[r2SCAN on HSE06 geometries] monoclinic Ga2O3, indium substitutional on gallium adjacent to a lithium substitutional on gallium, charge -1, spin 1/2, on the Ga site with 4 O at a mean 1.84 Å and the Ga site with 6 O at a mean 2.00 Å, about C1 symmetry, nucleus: O with 1 Ga at 1.98 Å, 1 Li at 2.00 Å and 1 In at 2.17 Å, with the most spin (remark: in a test radical the isotropic part was over 25% off the all-electron value): isotropic ¹⁷O HFCC = -91.1 MHz, ¹⁷O anisotropic hfi parameter (A∥ − a)/2 = -118 MHz
[HSE06 on r2SCAN geometries] a-InGaZnO (In:Ga:Zn = 3:1:1), H atom (neighbours In at 1.80 Å (which has 5 O), In at 2.18 Å (5 O); nearest O at 2.56 and 2.65 Å) at interstitial H (charge -1; as H on metal; nearest metals In at 1.8 Å, In at 2.2 Å, In at 2.8 Å, Ga at 3.6 Å and In at 3.6 Å) (remark: such values missed their lab check, which had only other elements; a learned potential made the glass; the structure isn't a minimum in HSE06; usually not the lowest form at this charge; includes a lasting rearrangement of the glass): C_Q (e²qQ/h) of ²H = 0.047 MHz, quadrupole asymmetry parameter η = 0.61
[ωB97M-V/SMD//B3LYP-D4] first transition state in the aqueous oxidation of the Si-H bond of SiH(SiH3)(OH)-H (a cluster model of silicon) by HO2⁻, 3 further explicit waters, etchant at 1 mol/L, multistep oxidation; at this point: Si-O forms: WBI of the Si–H bond to the leaving group = 0.88, net atomic charge of the silicon centre from intrinsic atomic orbitals = 0.86 e, partial charge on the leaving hydrogen from intrinsic atomic orbital analysis = -0.19 e, Wiberg bond index of the forming Si–O bond = 0.18
[LAK ΔSCF on r2SCAN geometries] low-density a-InGaZnO4 model with ρ = 5.24 g·cm⁻³, In atom (with a share of the trapped electrons; neighbours O at 2.10, 2.20, 2.25 and 2.63 Å; nearest metal In at 2.83 Å; 4.36 Å from the defect) at interstitial H (charge -1; as a hydroxyl; nearest metals Zn at 2.5 Å, Zn at 2.6 Å, In at 2.8 Å, Ga at 2.9 Å and Zn at 3.1 Å) (remark: not checked against measurements; a learned potential made the glass; the structure isn't a minimum in HSE06; metals trap two of the electrons, and in HSE06 such forms are almost never as stable as charge +1; without the cell's charged background, about 0.2 eV higher per unit of positive charge): indium 3d core-level binding energy minus its mean value in the film without defects = -0.02 eV
[DFT (LDA)] lanthanum-doped ZrO2, antipolar orthorhombic phase (Pbca), 6.25% of cation sites doped, 1.56% of oxygen sites vacant as compensation, lattice-matched to the polar phase's (001) plane under +3% biaxial strain, own minimum-energy orientation, cation disorder from a single Zr30La2O63 SQS (remark: not checked against measurements): energy relative to the polar orthorhombic Pca2_1 film = -23.8 meV per formula unit
[r2SCAN with semicore states] a-InGaZnO (In:Ga:Zn = 4:1:1), In atom (bonded to 5 O at 2.03 to 2.54 Å), melt-quench model no. 5, without defects (remark: such values missed their lab check, which had only other elements; a learned potential made the glass): ¹¹⁵In quadrupole coupling C_Q (eQV_zz/h) = -346 MHz
[ωB97M-V/SMD//B3LYP-D4] first transition state in the aqueous cleavage of the Ge-N bond of GeF3-NHGe(OH)3 (a cluster model of the oxidised surface of a nitride of Ge) by HF2⁻, 3 further explicit waters, etchant at 1 mol/L, associative path; at this point: Ge-O forms: WBI of the Ge–N bond to the leaving group = 0.93, net atomic charge of the germanium centre from intrinsic atomic orbitals = 1.92 e, partial charge on the leaving nitrogen from intrinsic atomic orbital analysis = -1.10 e, Wiberg bond index of the forming Ge–O bond = 0.03
[r2SCAN+rVV10] cristobalite-like GeSe2 (space group I-42d, no. 122), tellurium substitutional on selenium: number of unpaired spins in charge state +1 = 1, number of unpaired spins in charge state 0 = 0.0, number of unpaired spins in charge state -2 = 0.0
[HSE06 on r2SCAN+rVV10 geometries] HfO2 + 6.25 at.% Ti (cation basis), orthorhombic Pbca, antipolar, lattice-matched to the polar phase's (001) plane under +1% biaxial strain, own minimum-energy orientation, cation disorder from a single Hf30Ti2O64 SQS (remark: not checked against measurements): energy relative to the polar orthorhombic Pca2_1 film = -5.6 meV per formula unit
[HSE06 + one-dimensional multiphonon theory] wurtzite ZnO (space group P63mc, no. 186), interstitial oxygen, total magnetic moment 1 μB for q = +1 and 0 μB for q = 0 (remark: other routes probably dominate; such values missed their lab check badly, and real capture can be far faster): direct non-radiative multiphonon capture cross-section for electrons at 300 K, defect initially in charge state +1 = 3.4e-18 cm², direct non-radiative multiphonon capture cross-section for electrons at 150 K, defect initially in charge state +1 = 3.2e-18 cm², direct non-radiative multiphonon capture cross-section for electrons at 450 K, defect initially in charge state +1 = 3.4e-18 cm², direct multiphonon electron capture coefficient at 300 K for the defect in charge state +1 = 8e-11 cm³/s, activation energy of the electron capture cross-section near 300 K, charge state +1 = 0.00 eV
[DFT-r2SCAN] amorphous ternary oxide containing indium and zinc in a mole ratio of 1 to 1, Zn atom (with a share of the trapped electrons; neighbours O at 1.93, 2.03 and 2.15 Å; nearest metal In at 2.60 Å; 1.76 Å from the defect) at an O vacancy (charge 0; the missing O was bonded to 1 In and 2 Zn; nearest metals In at 1.2 Å, Zn at 1.8 Å, Zn at 1.8 Å, In at 3.4 Å and Zn at 3.5 Å) (remark: not checked against measurements; a learned potential made the glass; with the core hole its sign may differ): ΔE_B(Zn 1s, initial state) with respect to the pristine-film Zn average = 1.04 eV, initial-state zinc 1s core-electron binding energy minus that of the same atom without the defect = 1.27 eV
[rev-vdW-DF2 with spin-orbit coupling] ML SnS2 atop polar ML CuGaP2Se6, √3 × √3 R30° on 1 × 1, polar layer strained to fit, switching from the away-from-SnS2 to the toward-SnS2 dipole state (remark: not checked against measurements): change in valence band offset (SnS2 VBM minus polar-layer VBM) = -0.222 eV, CBO change (SnS2 minus polar layer) = -0.201 eV, change in the average electrostatic potential at the SnS2 atoms relative to that at the polar-layer atoms = 0.222 V
[r2SCAN+rVV10//rev-vdW-DF2] CH3O* → CH3* + O* step on a θ-CuAl2(101) slab with mixed Al/Cu termination (remark: not checked against measurements): reaction energy with each species adsorbed separately = -1.45 eV
[G0W0@ωB97X-D3(BJ)//ωB97X-D3(BJ)] gaseous GaMe3(NHMe2), name: (dimethylamine)trimethylgallium (remark: not checked against measurements): vertical ionization energy from occupied level 2 (counted from the HOMO, degenerate levels as one) = 10.5 eV, vertical ionization energy from occupied level 3 (counted from the HOMO, degenerate levels as one) = 12.9 eV, vertical ionization energy from occupied level 4 (counted from the HOMO, degenerate levels as one) = 13.2 eV, vertical ionization energy from occupied level 5 (counted from the HOMO, degenerate levels as one) = 14.2 eV, vertical ionization energy from occupied level 6 (counted from the HOMO, degenerate levels as one) = 14.9 eV, vertical ionization energy from occupied level 7 (counted from the HOMO, degenerate levels as one) = 16.1 eV
[HSE06-D3(BJ)//r2SCAN+rVV10] amorphous SiO2 with 2.1 OSiMe3 and 2.1 OH per nm², etch step (*O)3Si(OH) + HF(g) + H2O(g) → (*O)2SiF(OH) + *OH + H2O(g) (HF breaking the Si-O back bond, with H2O as the proton's relay), at the Si that starts bonded to O at 1.60, O at 1.61, O at 1.62 and O at 1.65 Å, whose 1.61 Å bond breaks, 1.45 nm² cell (remark: not checked against measurements; one patch of a glass that a learned potential made; one site of one small amorphous model): pre-reaction coadsorption energy of the two molecules (negative values indicate binding) = -1.11 eV, energy of the separated products relative to the separated reactants = 0.86 eV, reaction energy E_rxn (separated reactants to separated products, best of the sites sampled) = -0.87 eV
[harmonic transition-state theory on optB88-vdW//rev-vdW-DF2] reaction MoH2Cp2* → MoHCp2* + H* on Mo(321) precovered with 10.8 NH per nm², surface cell area 1.67 nm² (remark: the same calculation in rev-vdW-DF2 missed its lab check on clean surfaces' barriers; a pose with a barely broken bond is lower; an adsorbed state may be short-lived; no saddle, as the path falls straight to the products; may be too fast, as any rise to the separated fragments isn't counted): 200 °C forward rate constant, log10(k/s⁻¹) = 6.3, 300 °C forward rate constant, log10(k/s⁻¹) = 7.1, 400 °C forward rate constant, log10(k/s⁻¹) = 7.7
[RPBE on rescaled r2SCAN geometries] an extra B atom in amorphous W2N, mean over cells, without zero-point energy (remark: not checked against measurements; the glass itself settled at a site, which makes this unsure; a most stable site has a host atom moved to another place, and a lower one may have been missed; a cell of the glass isn't fully settled; the settled glass's own saddles weren't calculated, which makes the barrier unsure; for H in metallic glasses such barriers are mostly above the measured ones; a learned potential made the glass): E_a,diff = 2.90 eV
[LC-ωPBE-D3(BJ)/SMD//B3LYP-D4] HF attack on a SiF3-OSiH3 cluster representing SiO2 with Si–O bond rupture in aqueous medium, extra explicit waters: 4, etchant: 1 M, mechanism: associative (remark: this method missed its lab check; the change with temperature is unreliable): log₁₀(k_TST/s⁻¹) per bond (80 °C, [etchant] = 1 M) = 7.5
[r2SCAN on r2SCAN+rVV10 geometries] organosilicate glass (SiCOH) with CH2 as a quarter of its bridges (modelled as Si32C16O48H32), reaction Si-O + H2S → Si-SH + H-O of one molecule with one Si-O bond, at one 1.62 Å bond picked for a low product, with the attacked Si bonded to 4 O, and the leaving O to 2 Si at an angle of 131° to the bond (remark: the same calculation in r2SCAN+rVV10 missed its lab check on reaction energies; the glass is a bond-switching model): E(product) − E(empty glass) − E(free molecule) = 0.61 eV
[DFT-r2SCAN] Re (space group P63/mmc, no. 194), substitutional Ta solute on the Re site at the (0001) deformation fault (I2): Bader charge of Ta at the site nearest the fault plane = 1.23 e, nearest-neighbour distance of Ta at the site closest to the fault plane = 2.789 Å, Bader charge on Ta in the bulk-like region far from the fault = 1.24 e, nearest-neighbor distance of Ta far from the fault = 2.794 Å, defect relaxation volume away from the fault, in the bulk-like region = 3.6 Å3
[HSE06 at r2SCAN's lattice] alpha-quartz GeO2 (space group P3121), Al on Ge's site next to Si on Ge's site, charge -1, C1 symmetry, local vibrational mode: the 2nd highest of 11, mostly of atoms other than the defect's Si and Al (remark: its lab check passed, but had no case like this; may lie within the host's longitudinal optical band): vibrational frequency in the harmonic approximation = 1030 cm^-1
[HSE06-D3(BJ) on r2SCAN+rVV10 geometries] SnSSe-on-PtSe2 bilayer, AbC CbA stacked, with the SnSSe layer ordered Se-Sn-S upward, site letters run upward, cations lowercase and anions uppercase, layers constrained to equal in-plane lattice constants (remark: not checked against measurements): electrostatic potential difference (vacuum above minus vacuum below) = -282.2 mV
[HSE06-D3(BJ)//r2SCAN+rVV10] Si(100)-(2×1), with one OH and one H on each dimer, and every OH on the same side of the row, etch step (*Si)2(*SiH)Si(OH) + HF(g) + HF(g) → (*Si)2SiF(OH) + *SiH2 + HF(g) (HF breaking the Si-Si dimer bond, with a second HF as the proton's relay), 1.18 nm² cell (remark: not checked against measurements; the surface is metastable, as it has a lower form): ΔE_co-ads of the two molecules prior to reaction (negative means binding) = -1.37 eV, net reaction energy including product desorption, relative to the separated reactants = -1.25 eV, reaction energy ΔE = E(separated products) − E(separated reactants), best site found = -1.31 eV, energy of the adsorbed products relative to the separated reactants, before desorption = -1.73 eV, desorption energy (E_des) of the gas-phase product = 0.48 eV
[DFT-PBEsol] single Co adatom on the Cu(100) surface alloy with 25 at.% Ru in the outermost layer (remark: the same calculation in r2SCAN+rVV10 missed its lab check on metal adatoms; the added element's arrangement is assumed): adsorption energy referenced to the isolated gas-phase atom (negative if bound) = -4.521 eV